Computed values

## Ti3C in Immm
DFT (r2SCAN) results
300 K resistivity of 8-nm-wide square nanowires from r2SCAN, corrected for spin-orbit interaction where applicable: 46.7 uOhm cm
Drude momentum relaxation time of electrons at 300 K in r2SCAN, with any spin-orbit coupling correction included: 6.7 fs
r2SCAN Ziman electron-phonon resistivity at 77 K, SOC-corrected where applicable: 7.79 uOhm cm
plasma frequency ω<sub>p</sub> (r²SCAN, with any spin-orbit correction): 3.50 eV
d ln ρ<sub>e</sub>-ph/dT at T = 300 K (r2SCAN, SOC-corrected where applicable): 0.386 % per K
ρ<sub>max</sub>/ρ<sub>min</sub> over directions (r2SCAN, SOC-corrected where applicable): 2.26

## rhombohedral Nb<sub>3</sub>TiC<sub>4</sub> in R-3m, No. 166, spin-orbit: if heavy
DFT (r2SCAN) results
300 K resistivity of 8-nm-wide square nanowires from r2SCAN, corrected for spin-orbit interaction where applicable: 37.6 uOhm cm

## orthorhombic InSc<sub>2</sub>O in Cmcm, No. 63
DFT (r2SCAN) results
300 K resistivity of 8-nm-wide square nanowires from r2SCAN, corrected for spin-orbit interaction where applicable: 39.2 uOhm cm
Drude momentum relaxation time of electrons at 300 K in r2SCAN, with any spin-orbit coupling correction included: 13.7 fs
r2SCAN Ziman electron-phonon resistivity at 77 K, SOC-corrected where applicable: 6.45 uOhm cm
plasma frequency ω<sub>p</sub> (r²SCAN, with any spin-orbit correction): 2.79 eV
phonon-limited temperature coefficient of resistivity α (300 K): 0.384 % per K
ρ<sub>max</sub>/ρ<sub>min</sub> over directions (r2SCAN, SOC-corrected where applicable): 4.48

## rhombohedral Ga<sub>7</sub>Rb in R-3m, No. 166
DFT (r2SCAN) results
300 K resistivity of 8-nm-wide square nanowires from r2SCAN, corrected for spin-orbit interaction where applicable: 116.3 uOhm cm
Drude momentum relaxation time of electrons at 300 K in r2SCAN, with any spin-orbit coupling correction included: 6.8 fs
r2SCAN Ziman electron-phonon resistivity at 77 K, SOC-corrected where applicable: 22.76 uOhm cm
plasma frequency ω<sub>p</sub> (r²SCAN, with any spin-orbit correction): 2.53 eV
d ln ρ<sub>e</sub>-ph/dT at T = 300 K (r2SCAN, SOC-corrected where applicable): 0.348 % per K
ratio of the largest to the smallest principal resistivity: 15.01

## monoclinic InZr<sub>4</sub>N in P2/m, No. 10
DFT (r2SCAN) results
300 K resistivity of 8-nm-wide square nanowires from r2SCAN, corrected for spin-orbit interaction where applicable: 75.7 uOhm cm
Drude momentum relaxation time of electrons at 300 K in r2SCAN, with any spin-orbit coupling correction included: 11.4 fs
r2SCAN Ziman electron-phonon resistivity at 77 K, SOC-corrected where applicable: 12.93 uOhm cm
plasma frequency ω<sub>p</sub> (r²SCAN, with any spin-orbit correction): 2.24 eV
d ln ρ<sub>e</sub>-ph/dT at T = 300 K (r2SCAN, SOC-corrected where applicable): 0.370 % per K
ρ<sub>max</sub>/ρ<sub>min</sub> over directions (r2SCAN, SOC-corrected where applicable): 2.18

## Ti6Al2H in Fm-3m
DFT (r2SCAN) results
300 K resistivity of 8-nm-wide square nanowires from r2SCAN, corrected for spin-orbit interaction where applicable: 86.0 uOhm cm
Drude momentum relaxation time of electrons at 300 K in r2SCAN, with any spin-orbit coupling correction included: 12.4 fs
r2SCAN Ziman electron-phonon resistivity at 77 K, SOC-corrected where applicable: 6.49 uOhm cm
plasma frequency ω<sub>p</sub> (r²SCAN, with any spin-orbit correction): 2.52 eV
d ln ρ<sub>e</sub>-ph/dT at T = 300 K (r2SCAN, SOC-corrected where applicable): 0.387 % per K
ρ<sub>max</sub>/ρ<sub>min</sub> over directions (r2SCAN, SOC-corrected where applicable): 1.00

## Ba2LaO3 in Immm
DFT (r2SCAN) results
300 K resistivity of 8-nm-wide square nanowires from r2SCAN, corrected for spin-orbit interaction where applicable: 51.1 uOhm cm
Drude momentum relaxation time of electrons at 300 K in r2SCAN, with any spin-orbit coupling correction included: 9.4 fs
r2SCAN Ziman electron-phonon resistivity at 77 K, SOC-corrected where applicable: 4.50 uOhm cm
plasma frequency ω<sub>p</sub> (r²SCAN, with any spin-orbit correction): 3.90 eV
d ln ρ<sub>e</sub>-ph/dT at T = 300 K (r2SCAN, SOC-corrected where applicable): 0.381 % per K
ratio of the largest to the smallest principal resistivity: 1.37

## AlZr<sub>2</sub>C MAX phase
DFT (r2SCAN) results
300 K resistivity of 8-nm-wide square nanowires from r2SCAN, corrected for spin-orbit interaction where applicable: 28.3 uOhm cm
electron mean free time in the Drude model at 300 K: 13.71 fs
r2SCAN Ziman electron-phonon resistivity at 77 K, SOC-corrected where applicable: 3.43 uOhm cm
unscreened plasma frequency ω<sub>p</sub> from the r²SCAN functional: 3.90 eV
d ln ρ<sub>e</sub>-ph/dT at T = 300 K (r2SCAN, SOC-corrected where applicable): 0.382 % per K
ρ<sub>max</sub>/ρ<sub>min</sub> over directions (r2SCAN, SOC-corrected where applicable): 4.60

## hexagonal Ga<sub>2</sub>La in P6/mmm, No. 191, spin-orbit: if heavy
DFT (r2SCAN) results
300 K resistivity of 8-nm-wide square nanowires from r2SCAN, corrected for spin-orbit interaction where applicable: 61.5 uOhm cm

## orthorhombic PdMg<sub>2</sub>Sr in Cmcm, No. 63
DFT (r2SCAN) results
300 K resistivity of 8-nm-wide square nanowires from r2SCAN, corrected for spin-orbit interaction where applicable: 20.3 uOhm cm
electron mean free time in the Drude model at 300 K: 14.2 fs
r2SCAN Ziman electron-phonon resistivity at 77 K, SOC-corrected where applicable: 2.94 uOhm cm
unscreened plasma frequency ω<sub>p</sub> from the r²SCAN functional: 4.53 eV
d ln ρ<sub>e</sub>-ph/dT at T = 300 K (r2SCAN, SOC-corrected where applicable): 0.357 % per K
ρ<sub>max</sub>/ρ<sub>min</sub> over directions (r2SCAN, SOC-corrected where applicable): 2.29

## hexagonal Ti<sub>3</sub>GaN<sub>2</sub> in P6<sub>3</sub>/mmc, No. 194
DFT (r2SCAN) results
300 K resistivity of 8-nm-wide square nanowires from r2SCAN, corrected for spin-orbit interaction where applicable: 92.0 uOhm cm
Drude momentum relaxation time of electrons at 300 K in r2SCAN, with any spin-orbit coupling correction included: 8.4 fs
r2SCAN Ziman electron-phonon resistivity at 77 K, SOC-corrected where applicable: 5.25 uOhm cm
plasma frequency ω<sub>p</sub> (r²SCAN, with any spin-orbit correction): 2.77 eV
d ln ρ<sub>e</sub>-ph/dT at T = 300 K (r2SCAN, SOC-corrected where applicable): 0.463 % per K
ρ<sub>max</sub>/ρ<sub>min</sub> over directions (r2SCAN, SOC-corrected where applicable): 1.10

## orthorhombic RhNi<sub>2</sub>Mo in Pmm2, No. 25
DFT (r2SCAN) results
300 K resistivity of 8-nm-wide square nanowires from r2SCAN, corrected for spin-orbit interaction where applicable: 38.3 uOhm cm
Drude momentum relaxation time of electrons at 300 K in r2SCAN, with any spin-orbit coupling correction included: 13.7 fs
r2SCAN Ziman electron-phonon resistivity at 77 K, SOC-corrected where applicable: 4.29 uOhm cm
plasma frequency ω<sub>p</sub> (r²SCAN, with any spin-orbit correction): 3.29 eV
phonon-limited temperature coefficient of resistivity α (300 K): 0.372 % per K
ρ<sub>max</sub>/ρ<sub>min</sub> over directions (r2SCAN, SOC-corrected where applicable): 1.50

## trigonal InRh<sub>3</sub>Y<sub>2</sub> in P-3m1, No. 164
DFT (r2SCAN) results
300 K resistivity of 8-nm-wide square nanowires from r2SCAN, corrected for spin-orbit interaction where applicable: 53.4 uOhm cm
Drude momentum relaxation time of electrons at 300 K in r2SCAN, with any spin-orbit coupling correction included: 29.8 fs
r2SCAN Ziman electron-phonon resistivity at 77 K, SOC-corrected where applicable: 3.44 uOhm cm
plasma frequency ω<sub>p</sub> (r²SCAN, with any spin-orbit correction): 2.96 eV
phonon-limited temperature coefficient of resistivity α (300 K): 0.351 % per K
ρ<sub>max</sub>/ρ<sub>min</sub> over directions (r2SCAN, SOC-corrected where applicable): 1.00

## orthorhombic AlCa<sub>3</sub>Ge<sub>3</sub> in Imm2, No. 44, spin-orbit: if heavy
DFT (r2SCAN) results
300 K resistivity of 8-nm-wide square nanowires from r2SCAN, corrected for spin-orbit interaction where applicable: 64.3 uOhm cm

## hexagonal PdTi<sub>2</sub>C in P6<sub>3</sub>/mmc, No. 194
DFT (r2SCAN) results
300 K resistivity of 8-nm-wide square nanowires from r2SCAN, corrected for spin-orbit interaction where applicable: 49.1 uOhm cm
Drude momentum relaxation time of electrons at 300 K in r2SCAN, with any spin-orbit coupling correction included: 8.1 fs
r2SCAN Ziman electron-phonon resistivity at 77 K, SOC-corrected where applicable: 5.38 uOhm cm
plasma frequency ω<sub>p</sub> (r²SCAN, with any spin-orbit correction): 3.92 eV
d ln ρ<sub>e</sub>-ph/dT at T = 300 K (r2SCAN, SOC-corrected where applicable): 0.395 % per K
ρ<sub>max</sub>/ρ<sub>min</sub> over directions (r2SCAN, SOC-corrected where applicable): 1.00

## orthorhombic YCa<sub>2</sub>O<sub>3</sub> in Immm, No. 71
DFT (r2SCAN) results
300 K resistivity of 8-nm-wide square nanowires from r2SCAN, corrected for spin-orbit interaction where applicable: 36.6 uOhm cm
Drude momentum relaxation time of electrons at 300 K in r2SCAN, with any spin-orbit coupling correction included: 10.6 fs
r2SCAN Ziman electron-phonon resistivity at 77 K, SOC-corrected where applicable: 1.26 uOhm cm
plasma frequency ω<sub>p</sub> (r²SCAN, with any spin-orbit correction): 4.71 eV
d ln ρ<sub>e</sub>-ph/dT at T = 300 K (r2SCAN, SOC-corrected where applicable): 0.434 % per K
ρ<sub>max</sub>/ρ<sub>min</sub> over directions (r2SCAN, SOC-corrected where applicable): 1.14

## hexagonal GaCaGe in P6<sub>3</sub>/mmc, No. 194
DFT (r2SCAN) results
300 K resistivity of 8-nm-wide square nanowires from r2SCAN, corrected for spin-orbit interaction where applicable: 95.8 uOhm cm
Drude momentum relaxation time of electrons at 300 K in r2SCAN, with any spin-orbit coupling correction included: 9.0 fs
r2SCAN Ziman electron-phonon resistivity at 77 K, SOC-corrected where applicable: 21.43 uOhm cm
plasma frequency ω<sub>p</sub> (r²SCAN, with any spin-orbit correction): 2.24 eV
d ln ρ<sub>e</sub>-ph/dT at T = 300 K (r2SCAN, SOC-corrected where applicable): 0.349 % per K
ratio of the largest to the smallest principal resistivity: 1.91

## ErRh2B2C in I4/mmm, tetragonal
DFT (r2SCAN) results
300 K resistivity of 8-nm-wide square nanowires from r2SCAN, corrected for spin-orbit interaction where applicable: 31.3 uOhm cm
Drude momentum relaxation time of electrons at 300 K in r2SCAN, with any spin-orbit coupling correction included: 11.2 fs
r2SCAN Ziman electron-phonon resistivity at 77 K, SOC-corrected where applicable: 2.69 uOhm cm
plasma frequency ω<sub>p</sub> (r²SCAN, with any spin-orbit correction): 4.75 eV
phonon-limited temperature coefficient of resistivity α (300 K): 0.399 % per K
ρ<sub>max</sub>/ρ<sub>min</sub> over directions (r2SCAN, SOC-corrected where applicable): 1.26

## cubic InCdNa<sub>2</sub> in F-43m, No. 216, spin-orbit: if heavy
DFT (r2SCAN) results
300 K resistivity of 8-nm-wide square nanowires from r2SCAN, corrected for spin-orbit interaction where applicable: 35.0 uOhm cm

## ScVO in P4/nmm
DFT (r2SCAN) results
300 K resistivity of 8-nm-wide square nanowires from r2SCAN, corrected for spin-orbit interaction where applicable: 29.0 uOhm cm
Drude momentum relaxation time of electrons at 300 K in r2SCAN, with any spin-orbit coupling correction included: 21.5 fs
r2SCAN Ziman electron-phonon resistivity at 77 K, SOC-corrected where applicable: 0.92 uOhm cm
plasma frequency ω<sub>p</sub> (r²SCAN, with any spin-orbit correction): 3.85 eV
phonon-limited temperature coefficient of resistivity α (300 K): 0.433 % per K
ρ<sub>max</sub>/ρ<sub>min</sub> over directions (r2SCAN, SOC-corrected where applicable): 1.37

## ZrTiC in Imma, spin-orbit: if heavy
DFT (r2SCAN) results
300 K resistivity of 8-nm-wide square nanowires from r2SCAN, corrected for spin-orbit interaction where applicable: 58.9 uOhm cm

## tetragonal Pd<sub>6</sub>ZrY in P4/mmm, No. 123
DFT (r2SCAN) results
300 K resistivity of 8-nm-wide square nanowires from r2SCAN, corrected for spin-orbit interaction where applicable: 13.5 uOhm cm
Drude momentum relaxation time of electrons at 300 K in r2SCAN, with any spin-orbit coupling correction included: 48.9 fs
r2SCAN Ziman electron-phonon resistivity at 77 K, SOC-corrected where applicable: 0.96 uOhm cm
plasma frequency ω<sub>p</sub> (r²SCAN, with any spin-orbit correction): 4.02 eV
phonon-limited temperature coefficient of resistivity α (300 K): 0.360 % per K
ρ<sub>max</sub>/ρ<sub>min</sub> over directions (r2SCAN, SOC-corrected where applicable): 1.12

## tetragonal Y<sub>4</sub>GeSe<sub>3</sub> in I4/mmm, No. 139
DFT (r2SCAN) results
300 K resistivity of 8-nm-wide square nanowires from r2SCAN, corrected for spin-orbit interaction where applicable: 36.4 uOhm cm
Drude momentum relaxation time of electrons at 300 K in r2SCAN, with any spin-orbit coupling correction included: 11.0 fs
phonon contribution to the electrical resistivity at 77 K (Ziman formula): 3.67 uOhm cm
plasma frequency ω<sub>p</sub> (r²SCAN, with any spin-orbit correction): 4.42 eV
d ln ρ<sub>e</sub>-ph/dT at T = 300 K (r2SCAN, SOC-corrected where applicable): 0.358 % per K
ρ<sub>max</sub>/ρ<sub>min</sub> over directions (r2SCAN, SOC-corrected where applicable): 1.27

## orthorhombic Ti<sub>3</sub>GeO in Cmcm, No. 63
DFT (r2SCAN) results
300 K resistivity of 8-nm-wide square nanowires from r2SCAN, corrected for spin-orbit interaction where applicable: 52.9 uOhm cm
Drude momentum relaxation time of electrons at 300 K in r2SCAN, with any spin-orbit coupling correction included: 12.1 fs
r2SCAN Ziman electron-phonon resistivity at 77 K, SOC-corrected where applicable: 4.34 uOhm cm
plasma frequency ω<sub>p</sub> (r²SCAN, with any spin-orbit correction): 2.92 eV
d ln ρ<sub>e</sub>-ph/dT at T = 300 K (r2SCAN, SOC-corrected where applicable): 0.411 % per K
ρ<sub>max</sub>/ρ<sub>min</sub> over directions (r2SCAN, SOC-corrected where applicable): 2.28